Calculated properties

Task: estimate the DFT (PBEsol) result for cubic Ag4ICl3 (Pm-3m) (remark: doubtful: the cell and its end members may not have kept one structure).
Answer: formation energy referenced to the Fm-3m phases of AgCl and AgI 16.95 meV per atom